Computed values

spin-polarised G0W0 from HSE06 (with r²SCAN+U's spin-orbit coupling added) gives CdNi3XeO8 [R-3m, #166] (start: HSE06) a band gap by G0W0 from HSE06 with spin-orbit coupling of 3.34 eV, a splitting of the conduction edge between the spins by G0W0 from HSE06 with spin-orbit coupling of 0.00 eV and a margin from the conduction edge up to the lowest empty d level by G0W0 from HSE06 with spin-orbit coupling of 2.20 eV.

spin-polarised G0W0 from HSE06 (with r²SCAN+U's spin-orbit coupling added) gives Cu2Zn2MnSnO6 [Pm, #6] (start: HSE06) a band gap by G0W0 from HSE06 with spin-orbit coupling of 2.37 eV, a splitting of the conduction edge between the spins by G0W0 from HSE06 with spin-orbit coupling of 0.00 eV and a margin from the conduction edge up to the lowest empty d level by G0W0 from HSE06 with spin-orbit coupling of 3.85 eV.

spin-polarised G0W0 from HSE06 (with r²SCAN+U's spin-orbit coupling added) gives HgNi2O3 [R-3m] (start: HSE06) a band gap by G0W0 from HSE06 with spin-orbit coupling of 1.89 eV, a splitting of the conduction edge between the spins by G0W0 from HSE06 with spin-orbit coupling of 0.00 eV and a margin from the conduction edge up to the lowest empty d level by G0W0 from HSE06 with spin-orbit coupling of 3.39 eV.

spin-polarised G0W0 from HSE06 (with r²SCAN+U's spin-orbit coupling added) predicts that the lithium copper oxide LiCuO2 [Fd-3m, #227] (start: HSE06) has a band gap by G0W0 from HSE06 with spin-orbit coupling of 2.66 eV, a splitting of the conduction edge between the spins by G0W0 from HSE06 with spin-orbit coupling of 4.14 eV and a margin from the conduction edge up to the lowest empty d level by G0W0 from HSE06 with spin-orbit coupling of 0.00 eV.